Simulation summary

Compound; Case; Method; Distance between the gallium solute and its closest molybdenum neighbor [Å]; Bader partial charge of the Ga impurity atom [e]; Atomic volume of the Ga solute (Voronoi) [Å3]
Ga solute at the Σ5(310)[001] STGB in bcc Mo; ground-state solute position, one solute per 0.78 nm² of boundary; r2SCAN meta-GGA; 2.57; -0.30; 16.4